## GaTa$_{2}$Si [No. 194]
DFT-PBEsol results
average volume per atom: 17.2 Å³/atom

## HfHg$_{3}$Se$_{2}$Br$_{6}$ [No. 14], shear strain of +3.38% between the [100] and [010] directions
PET-OMAD-S (machine-learned potential) results
strain-induced change in total energy: 1.245 meV atom⁻¹
shear stress τ: 0.412 GPa

## Ti$_{2}$Sr$_{2}$Sb$_{2}$OF$_{2}$ [No. 139], (001) in-plane biaxial strain of +1.5%
DFT-r2SCAN results
density of electronic states g(E) within roughly 0.2 eV on either side of the Fermi level: 0.404 states/eV per atom
strain-induced change in total energy: 4.262 meV atom⁻¹
⟨σ$_{∥}$⟩ (tension positive): 2.349 GPa

## Ba3Mg2Cu2Sb4 [P-3m1]
DFT-PBEsol results
elastic stiffness constant C$_{33}$: 68.94 GPa
elastic stiffness constant C$_{44}$: 31.00 GPa
Poisson's ratio (Voigt–Reuss–Hill average): 0.233
v$_{L}$ (polycrystal): 3.915 km/s
transverse elastic wave velocity in the polycrystal: 2.310 km/s
elastic Debye temperature θ$_{D}$: 246.6 K